Calculations on AlLa₂Ge (Amm2) with r²SCAN yield a volume of 28.2 Å³/atom.